PET-MAD-S 1.6+D3(BJ) (machine-learned potential) run on AuScCl4 (C2/m), external pressure of 1.5 GPa finished: cell volume per atom = 23.1 Å^3/atom
DFT (PBEsol) run on Zr3Si3N8 (R3) finished: D_calc = 4.784 g/cm^3, mean nearest-neighbour distance = 1.809 Å, a-axis length = 9.185 Å, lattice constant c = 6.699 Å, ⟨d_NN⟩ (Zr site, 4-fold coordination) = 2.101 Å
DFT (PBEsol) run on Al2InGaS6 (P-6m2) (remark: doubtful: the gap is so narrow that the bands may be inverted) finished: hole conductivity effective mass (directional harmonic mean) = 0.109 m_0
rSCAN run on K2TaSbO6 (P4/mmm), under uniaxial strain of +2% in the [110] direction finished: conduction-band effective mass = 0.25 m_0
r²SCAN+rVV10 run on isoferroplatinum (Pt3Fe) finished: average DOS within approximately ±0.2 eV of the Fermi level = 0.737 states/eV per atom, average Fermi velocity = 4.338 10⁵ m/s, spin polarisation near the Fermi level = -23.86 %, largest local magnetic moment (spin contribution) = 3.480 μB; vs expt.: ordered moment 3.3 μB (Cu3Au type, for Fe, 0 K, saturation moment)
WC run on BiInSe3, ultrathin sheet finished: calculated lowest direct bandgap = 1.487 eV
DFT (PBEsol) run on Ca2WTeO8 (I-4), ε_biax = -1% in the (100) plane finished: cell volume per atom = 12.8 Å^3/atom
WC run on MoReS2Se2, ultrathin sheet finished: average DOS within approximately ±0.2 eV of the Fermi level = 0.473 states/eV per atom
optB88-vdW run on ordered W0.5Mo0.5Se2 (P-6m2) finished: cell volume per atom = 21.5 Å^3/atom
DFT (LDA) run on PtNi2 (I4/mmm) finished: average DOS within approximately ±0.2 eV of the Fermi level = 1.713 states/eV per atom, average Fermi velocity = 2.705 10⁵ m/s, spin polarisation near the Fermi level = -67.02 %, largest local magnetic moment (spin contribution) = 0.703 μB
DFT (LDA) run on GeSc2Se2Te2, ultrathin sheet (remark: doubtful) finished: vacuum work function = 5.30 eV
HSE06@PBE run on CaSnO2, sheet, -0.8% biaxial strain in its plane finished: E_vac − E_CBM = 1.80 eV